At the DFT-r2SCAN level, TaZr$_{3}$Sc$_{2}$N$_{6}$ (C2/m, monoclinic) shows a formation energy per atom of -1.91 eV/atom.